InGaZnO4 with an amorphous structure, In atom (bonded to 4 O at 2.03 to 2.11 Å), sample 4, generated by quenching, no defect introduced by r2SCAN with semicore states (remark: such values missed their lab check, which had only other elements; a learned potential made the glass) → indium-115 quadrupolar coupling C_Q 241 MHz